1. Cs2PtI6 in Fm-3m, In substituting for Pt, 1 in 4: PBE (remark: doubtful) net spin magnetic moment per cell 0.345 μ_B, highest spin moment of any atom 0.028 μ_B
2. trigonal Al3In2ScN6 in P3m1, #156, Zn incorporated on the In sublattice (site 1 of 2), 1 out of 6: PBEsol (remark: doubtful) net spin magnetic moment per cell 0.118 μ_B, highest spin moment of any atom 0.022 μ_B
3. trigonal trimagnesium diphosphide in P-3m1, #164, neutral Mg monovacancy (6-fold site), periodic cell with 30 atoms: PBEsol (remark: doubtful: the moment doesn't fit the electron count, so bands are partly filled on this k-mesh) net spin magnetic moment per cell 0.833 μ_B, highest spin moment of any atom 0.038 μ_B
4. monoclinic AlGa5PAs5 in Pm, #6, neutral As on the Ga site (site 5 of 5), periodic cell with 24 atoms: PBE (remark: doubtful) net spin magnetic moment per cell 0.067 μ_B